Computed values

Formula & Space group & Case & Functional & Remark & Result \\
\hline
trigonal TiCaO₂Te(112̄0) slab & #156 & film 7.3 angstroms in thickness & PBEsol & doubtful: it includes the strain energy of another functional's geometry & surface energy σ 0.4 J/m² \\
CoNiSi4 & P4/mmm & - & PBE & doubtful & DOS within ~0.4 eV of E_F 0.200 states/eV per atom \\